Relaxed structures from a DFT study of randomly placed Co atoms on Cu sites in Cu (Fm-3m); 2.9 per 100 lattice sites, begun with parallel moments

They can include metastable forms, forms that only their symmetry keeps from distorting, and reference structures, such as a clean host or a free molecule. Many lattices were held, and may come from another functional. Learned potentials proposed many of the starting structures, and made any amorphous part.

A periodic cell (6 Co and 202 Cu atoms, net moment 0.1 μB), relaxed in PBEsol with the lattice free:
208
Lattice="3.5295 -8.9354 8.8898 3.5332 -7.1465 -10.6676 12.3831 5.3714 -0.0019" pbc="T T T"
Cu 5.311 -7.162 -8.906
Cu 7.072 -5.378 -8.906
Cu 10.602 -5.36 -8.892
Cu 8.836 -3.579 -8.897
Cu 12.385 -3.582 -8.895
Cu 15.897 -3.576 -8.893
Cu 14.145 -1.777 -8.891
Cu 5.316 -8.926 -7.133
Cu 8.821 -8.921 -7.135
Cu 7.068 -7.151 -7.123
Cu 3.535 -7.15 -7.117
Cu 10.604 -7.142 -7.122
Cu 5.301 -5.365 -7.11
Cu 8.835 -5.359 -7.118
Cu 12.388 -5.353 -7.128
Cu 15.909 -5.343 -7.126
Cu 7.069 -3.574 -7.114
Cu 10.609 -3.57 -7.116
Cu 14.144 -3.571 -7.124
Cu 12.38 -1.783 -7.112
Cu 14.15 0.01 -7.112
Cu 5.302 -10.717 -5.34
Cu 8.833 -10.719 -5.338
Cu 7.068 -8.929 -5.337
Cu 10.601 -8.93 -5.344
Cu 5.298 -7.144 -5.332
Cu 8.836 -7.143 -5.336
Cu 12.376 -7.139 -5.341
Cu 15.912 -7.134 -5.339
Cu 3.524 -5.355 -5.319
Cu 7.069 -5.358 -5.337
Cu 10.609 -5.353 -5.34
Cu 14.147 -5.349 -5.339
Cu 1.77 -3.58 -5.316
Cu 5.299 -3.569 -5.329
Cu 8.839 -3.567 -5.333
Cu 12.382 -3.563 -5.336
Cu 15.915 -3.56 -5.345
Cu 7.065 -1.782 -5.323
Cu 10.614 -1.776 -5.331
Cu 14.152 -1.761 -5.321
Cu 12.394 0.011 -5.321
Cu 8.838 -12.514 -3.557
Cu 7.07 -10.723 -3.556
Cu 10.606 -10.721 -3.559
Cu 14.135 -10.718 -3.559
Cu 5.297 -8.931 -3.559
Cu 8.833 -8.93 -3.561
Cu 12.374 -8.93 -3.559
Cu 15.91 -8.929 -3.559
Cu 3.524 -7.133 -3.555
Cu 7.066 -7.142 -3.555
Cu 10.607 -7.141 -3.561
Cu 14.144 -7.14 -3.562
Cu 17.679 -7.139 -3.561
Cu 8.837 -5.354 -3.555
Cu 12.379 -5.351 -3.558
Cu 5.301 -5.349 -3.552
Cu 15.913 -5.348 -3.561
Cu 7.067 -3.564 -3.551
Cu 10.613 -3.558 -3.557
Cu 14.147 -3.563 -3.558
Cu 8.842 -1.773 -3.556
Cu 12.398 -1.757 -3.554
Cu 10.61 0.014 -3.553
Cu 12.4 1.791 -3.552
Cu 3.526 -3.565 -3.541
Cu 5.284 -1.781 -3.534
Cu 7.067 0.017 -3.537
Co 14.153 0.023 -3.549
Cu 8.856 -14.329 -1.777
Cu 7.072 -12.519 -1.78
Cu 10.601 -12.508 -1.782
Cu 14.129 -12.528 -1.788
Cu 5.298 -10.727 -1.776
Cu 8.836 -10.724 -1.777
Cu 12.371 -10.724 -1.778
Cu 15.9 -10.723 -1.781
Cu 7.065 -8.932 -1.78
Cu 10.605 -8.932 -1.782
Cu 14.14 -8.932 -1.781
Cu 17.675 -8.931 -1.782
Cu 5.296 -7.14 -1.777
Cu 8.839 -7.144 -1.779
Cu 12.373 -7.141 -1.781
Cu 15.911 -7.141 -1.78
Cu 3.522 -5.353 -1.786
Cu 7.065 -5.351 -1.778
Cu 14.147 -5.355 -1.777
Cu 10.609 -5.349 -1.78
Cu 1.783 -3.562 -1.778
Cu 5.283 -3.551 -1.772
Cu 8.84 -3.562 -1.78
Cu 12.383 -3.559 -1.778
Cu 15.913 -3.56 -1.781
Cu 7.077 -1.78 -1.777
Cu 10.615 -1.768 -1.779
Cu 14.148 -1.76 -1.788
Co 3.539 -1.749 -1.753
Cu 5.298 0.001 -1.763
Cu 8.834 0.022 -1.776
Cu 12.394 0.021 -1.788
Cu 10.615 1.795 -1.783
Cu 12.376 3.579 -1.779
Cu 7.066 -14.302 -0.005
Cu 8.838 -12.52 -0.004
Cu 7.069 -10.727 -0.003
Cu 10.604 -10.721 0.002
Cu 14.14 -10.725 -0.002
Cu 5.301 -8.935 -0.001
Cu 8.835 -8.932 -0.003
Cu 12.373 -8.931 -0.002
Cu 15.91 -8.931 0
Cu 3.531 -7.141 -0.001
Cu 7.067 -7.142 -0.001
Cu 10.608 -7.143 -0.001
Cu 14.143 -7.143 0.001
Cu 17.679 -7.142 -0.001
Cu 8.84 -5.353 -0.005
Cu 12.377 -5.355 -0.002
Cu 5.297 -5.347 -0.002
Cu 15.911 -5.349 0
Cu 7.073 -3.565 -0.002
Cu 10.611 -3.561 0
Cu 14.144 -3.561 -0.002
Cu 3.537 -3.544 0
Cu 1.769 -1.788 0.001
Cu 5.307 -1.78 0
Cu 8.847 -1.775 -0.002
Cu 12.382 -1.765 -0.001
Co 3.533 -0.093 0
Cu 7.081 0.019 -0.014
Cu 10.614 0.027 0.005
Cu 14.152 0.024 0.003
Cu 5.29 1.756 -0.01
Cu 8.843 1.792 0
Cu 12.373 1.801 0.007
Cu 10.607 3.57 0.007
Cu 12.374 5.362 -0.002
Cu 7.067 -12.512 1.778
Cu 5.3 -10.728 1.781
Cu 8.835 -10.721 1.777
Cu 12.371 -10.721 1.78
Cu 7.067 -8.931 1.78
Cu 10.602 -8.931 1.779
Cu 14.144 -8.927 1.782
Cu 5.299 -7.144 1.775
Cu 8.835 -7.142 1.778
Cu 12.374 -7.142 1.782
Cu 15.915 -7.138 1.782
Cu 3.534 -5.353 1.777
Cu 10.606 -5.356 1.777
Cu 14.145 -5.352 1.782
Cu 7.065 -5.347 1.777
Cu 8.841 -3.567 1.776
Cu 12.377 -3.564 1.776
Cu 15.917 -3.564 1.778
Cu 1.787 -3.549 1.776
Cu 5.286 -3.547 1.773
Cu 7.082 -1.776 1.77
Cu 10.615 -1.776 1.776
Cu 14.145 -1.773 1.775
Co 3.539 -1.749 1.757
Cu 5.295 -0.008 1.758
Cu 8.854 0.02 1.774
Cu 12.374 0.033 1.774
Co 10.615 1.798 1.772
Cu 3.538 -3.556 3.544
Cu 7.066 -3.564 3.55
Cu 10.614 0.026 3.537
Cu 14.147 0.019 3.548
Cu 7.067 -10.721 3.556
Cu 5.299 -8.936 3.558
Cu 8.833 -8.932 3.561
Cu 12.368 -8.927 3.557
Cu 3.533 -7.145 3.556
Cu 7.067 -7.145 3.56
Cu 10.6 -7.144 3.559
Cu 14.145 -7.142 3.565
Cu 5.3 -5.356 3.554
Cu 8.838 -5.357 3.557
Cu 12.371 -5.358 3.558
Cu 15.919 -5.354 3.564
Cu 10.608 -3.57 3.555
Cu 14.146 -3.567 3.555
Cu 8.845 -1.779 3.554
Cu 12.378 -1.774 3.554
Cu 7.068 -8.938 5.343
Cu 5.3 -7.152 5.337
Cu 8.839 -7.149 5.349
Cu 12.357 -7.145 5.348
Cu 3.531 -5.361 5.331
Cu 7.071 -5.362 5.335
Cu 10.602 -5.37 5.346
Cu 14.14 -5.357 5.334
Cu 8.838 -3.573 5.331
Cu 12.373 -3.57 5.333
Cu 15.916 -3.569 5.339
Cu 10.608 -1.778 5.328
Cu 14.148 -1.78 5.329
Cu 5.32 -10.714 5.357
Cu 5.31 -8.949 7.128
Cu 3.534 -7.155 7.119
Cu 7.064 -7.166 7.127
Co 10.6 -7.143 7.11
Cu 8.842 -5.379 7.115
Cu 12.359 -5.371 7.113
Cu 14.14 -3.572 7.11

A periodic cell (6 Co and 202 Cu atoms), relaxed in PBEsol with the lattice free:
208
Lattice="3.5398 -7.1271 -10.679 -10.6786 3.5359 -7.1205 7.1242 10.675 -3.5343" pbc="T T T"
Cu -1.794 3.526 -19.567
Cu -0.008 5.306 -19.564
Cu -5.355 -1.813 -17.799
Cu -3.574 -0.03 -17.797
Cu -1.792 1.75 -17.792
Cu -3.572 3.529 -17.786
Cu -0.009 3.531 -17.787
Cu -1.786 5.309 -17.782
Cu 1.773 5.31 -17.783
Cu -0.003 7.09 -17.777
Cu -5.351 -3.588 -16.025
Cu -7.131 -1.81 -16.019
Cu -3.569 -1.808 -16.022
Cu -5.348 -0.03 -16.015
Cu -1.789 -0.026 -16.018
Cu -3.57 1.752 -16.008
Cu -0.013 1.754 -16.009
Cu 3.537 1.759 -16.006
Cu -1.787 3.533 -16.004
Cu 1.765 3.536 -16.002
Cu 5.321 3.54 -15.998
Cu -3.565 5.311 -16.003
Cu -0.005 5.316 -15.998
Cu 3.545 5.319 -15.993
Cu -1.78 7.092 -15.995
Cu 1.774 7.096 -15.992
Cu 0.001 8.872 -15.989
Cu -3.574 -3.582 -14.24
Cu -0.021 -3.581 -14.242
Cu -5.346 -1.805 -14.237
Cu -1.797 -1.805 -14.236
Cu 1.758 -1.802 -14.235
Cu -7.124 -0.029 -14.232
Cu -3.568 -0.027 -14.233
Cu -0.021 -0.024 -14.226
Cu 3.537 -0.019 -14.227
Cu -5.345 1.751 -14.228
Cu -1.791 1.752 -14.226
Cu 1.761 1.758 -14.223
Cu 5.32 1.763 -14.223
Cu -3.566 3.531 -14.222
Cu -0.01 3.538 -14.22
Cu 3.542 3.54 -14.218
Cu 7.106 3.544 -14.216
Cu -5.344 5.311 -14.224
Cu -1.783 5.319 -14.217
Cu 1.769 5.329 -14.207
Cu 5.323 5.322 -14.21
Cu -3.557 7.093 -14.217
Cu 0.009 7.1 -14.201
Cu 3.539 7.099 -14.2
Cu -1.776 8.872 -14.214
Cu 1.78 8.88 -14.19
Cu -0.022 -5.355 -12.462
Cu -1.802 -3.576 -12.453
Cu 1.76 -3.577 -12.457
Cu -0.02 -1.799 -12.45
Cu 3.541 -1.798 -12.453
Cu -8.903 -0.027 -12.457
Cu -3.576 -1.792 -12.439
Cu -5.338 -0.029 -12.437
Cu -1.808 -0.023 -12.435
Cu 1.761 -0.022 -12.447
Cu 5.322 -0.012 -12.447
Cu -3.57 1.742 -12.434
Cu -7.123 1.752 -12.449
Cu -0.016 1.756 -12.443
Cu 3.543 1.763 -12.442
Cu 7.105 1.768 -12.442
Cu -5.341 3.533 -12.446
Cu -1.789 3.539 -12.442
Cu 1.766 3.54 -12.44
Cu 5.322 3.547 -12.439
Cu 8.888 3.547 -12.436
Cu -3.56 5.318 -12.441
Cu 0.002 5.331 -12.439
Cu 3.536 5.334 -12.435
Cu 7.109 5.327 -12.434
Cu -5.343 7.095 -12.445
Cu -1.78 7.106 -12.43
Co 1.776 7.103 -12.433
Cu 5.328 7.104 -12.432
Cu -3.538 8.868 -12.419
Cu -0.007 8.864 -12.415
Cu 3.54 8.881 -12.438
Cu -1.772 10.638 -12.421
Cu 1.763 -5.352 -10.679
Cu -0.019 -3.573 -10.675
Cu 3.544 -3.571 -10.675
Cu -1.809 -1.788 -10.67
Cu 1.765 -1.795 -10.67
Cu 5.326 -1.79 -10.671
Cu -7.124 -0.026 -10.667
Co -3.573 -0.024 -10.662
Cu -0.015 -0.02 -10.668
Cu 3.547 -0.014 -10.666
Cu -5.335 1.747 -10.67
Cu -1.804 1.749 -10.663
Cu -8.904 1.753 -10.676
Cu 1.766 1.762 -10.664
Cu 5.328 1.769 -10.662
Cu -7.122 3.53 -10.671
Cu -3.564 3.54 -10.665
Cu -0.014 3.542 -10.662
Cu 3.546 3.546 -10.661
Cu 7.111 3.55 -10.658
Cu -5.343 5.313 -10.668
Cu -1.782 5.328 -10.66
Cu 1.77 5.335 -10.672
Cu 5.329 5.328 -10.658
Cu 8.897 5.329 -10.655
Cu -3.558 7.101 -10.663
Cu 0.005 7.106 -10.667
Cu 3.544 7.107 -10.667
Cu 7.114 7.107 -10.652
Cu -5.342 8.874 -10.666
Cu 1.781 8.874 -10.667
Cu -3.533 10.633 -10.659
Cu -0.003 10.647 -10.657
Cu -1.773 12.435 -10.661
Co -1.772 8.834 -10.615
Cu 1.769 -3.568 -8.894
Cu -0.014 -1.79 -8.892
Cu 3.55 -1.79 -8.89
Cu -5.343 -0.008 -8.89
Cu -1.802 -0.018 -8.899
Cu 1.767 -0.011 -8.887
Cu 5.33 -0.007 -8.886
Cu -3.576 1.748 -8.89
Cu -7.112 1.756 -8.887
Cu -0.011 1.762 -8.89
Cu 3.548 1.771 -8.882
Cu -8.899 3.536 -8.901
Cu -5.335 3.532 -8.885
Cu -1.788 3.536 -8.889
Cu 1.764 3.553 -8.888
Cu 5.332 3.552 -8.88
Cu -7.119 5.316 -8.898
Cu -3.541 5.34 -8.899
Cu -0.026 5.343 -8.891
Cu 3.552 5.328 -8.88
Cu 7.117 5.33 -8.876
Cu -5.34 7.1 -8.893
Co -1.779 7.147 -8.94
Cu 1.776 7.105 -8.883
Cu 5.335 7.109 -8.877
Cu -3.55 8.874 -8.895
Cu 0.003 8.88 -8.888
Cu 3.555 8.886 -8.879
Cu -1.771 10.653 -8.891
Cu 1.781 10.671 -8.893
Cu 0.018 12.438 -8.894
Cu -1.793 -1.789 -7.119
Cu 1.771 -1.787 -7.111
Cu -3.577 -0.005 -7.118
Cu -0.011 -0.002 -7.105
Cu 3.552 -0.008 -7.107
Co -5.345 1.762 -7.124
Cu -1.78 1.764 -7.107
Cu 1.76 1.77 -7.1
Cu -7.106 3.531 -7.122
Cu -3.566 3.536 -7.121
Cu -0.01 3.538 -7.107
Cu 3.548 3.551 -7.105
Cu -5.33 5.325 -7.123
Cu -1.782 5.336 -7.126
Cu 1.765 5.33 -7.111
Cu 5.342 5.331 -7.096
Cu -3.538 7.107 -7.133
Cu -0.022 7.112 -7.129
Cu 3.555 7.108 -7.101
Cu 7.122 7.107 -7.09
Cu -1.776 8.876 -7.118
Cu 1.78 8.888 -7.104
Cu 5.34 8.889 -7.096
Cu 0.003 10.665 -7.105
Cu 3.56 10.669 -7.102
Cu -3.575 1.769 -5.355
Cu -5.336 3.534 -5.354
Cu -0.009 -1.789 -5.336
Cu -1.78 -0.001 -5.341
Cu 1.764 0.003 -5.334
Co -0.008 1.77 -5.338
Cu 3.554 1.773 -5.33
Cu -1.773 3.536 -5.341
Cu 1.762 3.544 -5.334
Cu -3.556 5.324 -5.342
Cu -0.01 5.332 -5.338
Cu 3.552 5.332 -5.328
Cu -1.781 7.105 -5.329
Cu 1.768 7.109 -5.33
Cu 5.345 7.109 -5.319
Cu 3.561 8.889 -5.32
Cu 7.124 8.892 -5.315
Cu 5.342 10.67 -5.318
Cu -0.005 0.004 -3.569
Cu -5.341 1.769 -3.561
Cu -1.777 1.77 -3.572
Cu 1.765 1.775 -3.568
Cu -0.005 3.541 -3.568
Cu 3.554 3.554 -3.554
Cu 1.773 5.33 -3.553
Cu 3.558 7.114 -3.55
Cu 5.348 8.888 -3.54
Cu -0.002 1.775 -1.78
Cu 1.777 3.553 -1.777
Cu 3.559 5.339 -1.773
Cu 0.002 -0.001 -0.004

A periodic cell (6 Co and 202 Cu atoms, net moment 0.4 μB), relaxed in PBEsol with the lattice free:
208
Lattice="-0.0027 7.0764 10.6196 -0.0006 -10.6139 7.0792 14.4169 -0.0012 -0.0028" pbc="T T T"
Cu 0.004 0 0.006
Cu 3.592 -0.015 0.022
Cu 7.199 -0.003 0.005
Cu 10.823 -0.003 0.002
Cu 0 -1.77 1.789
Co 3.565 -1.768 1.805
Cu 7.206 -1.77 1.769
Cu 10.832 -1.77 1.781
Cu 1.806 -0.004 1.779
Cu 5.378 -0.017 1.778
Cu 9.014 -0.003 1.771
Cu 12.624 -0.013 1.783
Cu 0.008 -3.513 3.53
Cu 3.595 -3.535 3.53
Cu 7.205 -3.539 3.536
Cu 10.828 -3.53 3.533
Co 1.847 -1.772 3.499
Cu 5.39 -1.772 3.53
Cu 9.01 -1.771 3.537
Co 12.61 -1.767 3.54
Cu 0.011 -0.03 3.534
Cu 3.593 -0.009 3.535
Cu 7.203 -0.004 3.538
Cu 10.826 -0.014 3.538
Cu 1.798 1.771 3.539
Cu 5.397 1.77 3.536
Cu 9.011 1.764 3.539
Cu 12.627 1.765 3.536
Cu 1.796 -7.087 5.298
Cu 5.396 -7.083 5.309
Cu 9.016 -7.077 5.306
Cu 12.625 -7.077 5.305
Cu 0.003 -5.304 5.299
Cu 3.595 -5.312 5.304
Cu 7.206 -5.31 5.308
Cu 10.822 -5.308 5.303
Cu 1.804 -3.52 5.282
Cu 5.398 -3.539 5.305
Cu 9.015 -3.541 5.305
Cu 12.624 -3.531 5.284
Cu 0.005 -1.773 5.277
Cu 3.592 -1.771 5.297
Cu 7.204 -1.771 5.305
Cu 10.828 -1.774 5.291
Cu 1.804 -0.022 5.285
Cu 5.398 -0.001 5.306
Cu 9.014 -0.004 5.307
Cu 12.623 -0.017 5.29
Cu 0.004 1.762 5.3
Cu 3.595 1.769 5.306
Cu 7.204 1.768 5.308
Cu 10.819 1.763 5.303
Cu 9.011 3.538 5.309
Cu 5.392 -8.851 7.08
Cu 1.799 -8.843 7.084
Cu 9.012 -8.848 7.079
Cu 12.624 -8.846 7.079
Cu 0.005 -7.072 7.078
Cu 3.595 -7.075 7.079
Cu 7.201 -7.079 7.08
Cu 10.82 -7.076 7.077
Cu 1.797 -5.301 7.067
Cu 5.396 -5.307 7.079
Cu 9.014 -5.308 7.078
Cu 12.623 -5.305 7.073
Cu 0.004 -3.536 7.065
Cu 3.594 -3.54 7.073
Cu 7.205 -3.539 7.076
Cu 10.822 -3.537 7.069
Cu 1.796 -1.772 7.074
Cu 5.398 -1.77 7.075
Cu 9.015 -1.769 7.073
Cu 12.62 -1.771 7.071
Cu 0.003 -0.005 7.067
Cu 3.598 -0.001 7.075
Cu 7.204 0.001 7.079
Cu 10.82 -0.003 7.073
Cu 1.798 1.765 7.072
Cu 5.398 1.773 7.08
Cu 9.012 1.768 7.077
Cu 12.62 1.764 7.073
Cu 0.002 3.537 7.078
Cu 3.594 3.543 7.078
Cu 7.203 3.54 7.082
Cu 10.817 3.535 7.079
Cu 7.2 -8.851 8.848
Cu 5.396 -7.074 8.849
Cu 9.012 -7.078 8.847
Cu 12.622 -7.073 8.849
Cu 7.205 -5.308 8.847
Cu 10.819 -5.304 8.847
Cu 5.396 -3.54 8.849
Cu 9.014 -3.538 8.845
Cu 12.624 -3.536 8.846
Cu 0 -1.77 8.85
Cu 3.596 -1.772 8.848
Cu 7.206 -1.769 8.848
Cu 10.817 -1.768 8.849
Cu 1.795 -0.002 8.85
Cu 12.623 -0.003 8.844
Cu 10.815 5.306 8.85
Cu 0.003 -8.842 8.856
Cu 3.596 -8.838 8.852
Cu 10.819 -8.848 8.851
Cu 1.797 -7.061 8.857
Cu 0.012 -5.301 8.859
Cu 3.582 -5.304 8.859
Cu 1.796 -3.547 8.859
Cu 5.396 0.003 8.851
Cu 9.016 0.001 8.85
Cu 0 1.766 8.852
Cu 3.593 1.774 8.855
Cu 7.203 1.771 8.851
Cu 10.82 1.765 8.851
Cu 1.797 3.54 8.853
Cu 5.392 3.543 8.855
Cu 9.011 3.537 8.851
Cu 12.621 3.536 8.851
Cu 0.002 5.309 8.853
Cu 3.595 5.311 8.85
Cu 7.204 5.307 8.851
Cu 0.015 -7.061 10.619
Cu 3.584 -7.058 10.618
Cu 7.204 -7.075 10.616
Cu 10.817 -7.079 10.616
Co 1.797 -5.301 10.621
Cu 5.399 -5.304 10.619
Cu 9.013 -5.307 10.618
Cu 12.618 -5.305 10.618
Cu 0.01 -3.546 10.625
Cu 3.583 -3.547 10.622
Cu 7.206 -3.539 10.616
Cu 10.819 -3.534 10.619
Cu 1.795 -1.768 10.62
Cu 5.396 -1.773 10.62
Cu 9.013 -1.767 10.62
Cu 12.623 -1.761 10.63
Cu 3.594 -0.004 10.622
Cu 7.206 0.002 10.619
Cu 10.831 0.001 10.63
Cu 14.407 -0.001 10.633
Cu 1.797 1.767 10.626
Cu 5.395 1.774 10.624
Cu 9.014 1.771 10.621
Cu 12.619 1.762 10.631
Cu -0.001 3.538 10.628
Cu 7.199 3.541 10.622
Cu 10.82 3.537 10.622
Cu 3.591 3.559 10.642
Cu 1.803 5.31 10.633
Cu 5.382 5.309 10.634
Cu 9.014 5.306 10.624
Cu 12.62 5.306 10.621
Cu 1.798 -7.063 12.377
Cu 5.396 -7.075 12.386
Cu 12.622 -7.077 12.384
Cu 0.012 -5.3 12.382
Cu 3.585 -5.301 12.38
Cu 7.202 -5.305 12.389
Cu 10.817 -5.304 12.386
Cu 1.795 -3.535 12.39
Cu 5.395 -3.536 12.387
Cu 9.011 -3.535 12.388
Cu 12.62 -3.537 12.39
Cu 0.002 -1.761 12.401
Cu 3.583 -1.771 12.399
Cu 7.203 -1.768 12.386
Cu 10.826 -1.76 12.387
Cu 1.797 -0.014 12.402
Cu 5.396 -0.003 12.389
Cu 9.011 0.001 12.387
Co 12.617 -0.004 12.384
Cu 3.595 1.764 12.39
Cu 7.2 1.773 12.388
Cu 10.831 1.758 12.391
Cu 14.406 1.757 12.391
Cu 1.802 3.543 12.397
Cu 9.015 3.536 12.388
Cu 5.377 3.556 12.393
Cu 12.62 3.551 12.402
Cu 12.617 -1.761 14.146
Cu 10.829 -0.001 14.147
Cu 12.625 1.758 14.145
Cu 1.796 -5.305 14.161
Cu 5.394 -5.302 14.157
Cu 9.013 -5.306 14.156
Cu 12.62 -5.305 14.155
Cu 0.012 -3.523 14.157
Cu 3.581 -3.526 14.157
Cu 7.203 -3.537 14.16
Cu 10.816 -3.535 14.158
Co 1.797 -1.774 14.16
Cu 5.398 -1.773 14.159
Cu 9.013 -1.769 14.154
Cu 0.001 -0.014 14.151
Cu 3.584 -0.016 14.159
Cu 7.203 -0.003 14.158
Cu 1.793 1.766 14.156
Cu 5.396 1.765 14.157
Cu 9.013 1.769 14.154
Cu 1.795 -3.53 15.922
Cu 5.39 -3.539 15.934
Cu 9.009 -3.538 15.931
Cu 12.621 -3.535 15.925
Cu 0.01 -1.768 15.917
Cu 3.578 -1.774 15.921
Cu 7.202 -1.771 15.929
Cu 10.817 -1.767 15.925
